Calculated properties

trigonal Ti2TaS6 in No. 162 by r2SCAN+rVV10 → states at the Fermi level 0.40 per eV per atom